compound & case & functional & remark & energy change on moving the defect from bulk TiSi2 to the boundary (negative if energetically favourable) [eV] \\
\hline
diffusion of the Si vacancy along the (011) twin boundary in C54 TiSi2 & with a the shortest axis and c the longest & r2SCAN & not checked against measurements & -0.36 \\